Simulation summary

Crystal & Symmetry & Method & Remark & Magnetic moment per atom [μ_B/atom] \\
\hline
Tl2PbZrS4 & C2/c & r2SCAN & - & 0.0 \\
La₃CuO₆ & P2/m & r2SCAN+U & - & 0.0 \\
Fe₃Ni₁₃ & P4/mmm & r2SCAN & - & 1.2 \\
boron carbide & Cm & r2SCAN & - & 0.0 \\
Ca5Sn3H & I4/mcm & r2SCAN & the magnetic order is undecided & 0.1 \\
Hf2ZrO & Cc & r2SCAN & - & 0.0 \\
MgGaF₅ & P1̄ & r2SCAN0 & - & 0.0 \\
Cu₂CdGeTeSe₃ & Cm & B3LYP & - & 0.0 \\